Calculated properties

Q: What does r2SCAN+rVV10 give for Hf(NEtMe)4 adsorbed on fluorinated β-Ga2O3(010), with 2.9 terminal F and 8.7 bridging F per nm² (coverage 0.49 per nm², intact) (remark: the surface is metastable, as it has a lower form; a bond of the surface opens)?
A: The shortest adsorbate–surface Hf–F distance is 2.18 Å, the shortest adsorbate–surface N–Ga distance is 1.99 Å, the maximum adsorption-induced Hf–N bond length change is 0.237 Å, the maximum adsorption-induced C–N bond length change is 0.080 Å and the maximum adsorption-induced C–H bond length change is -0.017 Å.